Calculated properties

DFT-r2SCAN run on Ga4Al2P3Sb3 (Pm), neutral Ga-on-Sb antisite (next to 1 Al and 3 Ga), 24-atom cell, from the pure elements (remark: doubtful) finished: formation energy = 0.98 eV
PET-OMat-S (machine-learned potential) run on Cu2NbZrSi4 (#99), neutral copper antisite on the silicon site (CuSi) (next to 4 Cu and 4 Zr), 32-atom cell, from the pure elements finished: formation energy = 1.23 eV
DFT-r2SCAN run on Al4InCuO8 (#216), neutral oxygen vacancy (VO) (next to 3 Al and 1 Cu), 28-atom cell, from the pure elements finished: formation energy = 5.33 eV
DFT-HSE06 run on CrGe2F6 (#2), neutral fluorine vacancy (VF) (site 2 of 3), 36-atom cell, from the pure elements (remark: doubtful: it includes the strain energy of another functional's geometry) finished: formation energy = 4.80 eV
DFT-HSE06 run on Pt4Zr2HfSb4 (#121), neutral antimony vacancy (VSb) (4-fold site), 33-atom cell, from the pure elements (remark: doubtful: it includes the strain energy of another functional's geometry) finished: formation energy = 4.55 eV
DFT-PBEsol run on full-Heusler SnRu2Zr, neutral tin vacancy (VSn), 32-atom cell, from the pure elements finished: formation energy = 5.48 eV
DFT (LDA) run on IrNa2F6 (#162), neutral fluorine vacancy (VF), 27-atom cell, from the pure elements (remark: doubtful: it includes the strain energy of another functional's geometry) finished: formation energy = 4.59 eV
r2SCAN+D4 run on KBO2 (#167), neutral boron vacancy (VB), 48-atom cell, from the pure elements finished: formation energy = 9.01 eV